Calculations on Ac2 Ra1 S3 Te3 (P21/m) with r²SCAN+rVV10 yield a magnetic moment per atom of 0.0 μB per atom.